Calculated properties

We ran r²SCAN on a regular Si-Si bond with added N near the interface of SiO2 on Si0.5Ge0.5(001) strained to Si (1.6 Å into the Si0.5Ge0.5 from interface 1) (remark: one site in one model; shallow levels aren't counted; the defect moves or rebonds away from this site; its rebonding leaves an atom further out short of a bond) and found that its energetically favoured charge state with EF at the top of the Si0.5Ge0.5 valence band is 1 e and its stable charge state for the Fermi level at the Si0.5Ge0.5 conduction band minimum is -1 e.